Calculated properties

Crystal  Symmetry  Case  Functional  Remark  Fault energy per unit area [mJ/m²]
AlSb  F-43m  coherent twin boundary with (111) as the twin plane, a rotation twin  LDA on r²SCAN geometries  not checked against measurements  9.6